Calculated properties

We ran r2SCAN on orthorhombic CsRbInBr₅ in Pmmm (remark: doubtful: the cell and its end members may not have kept one structure) and found that its enthalpy of mixing ΔH_mix from the P4/mmm end members Cs₂InBr₅ and Rb₂InBr₅ is 0.175 meV atom⁻¹.